Computed values

PBEsol run on Sr2AgAuO4 (#12), +0.5% biaxial strain in the (100) plane finished: volume per atom = 15 Å3/atom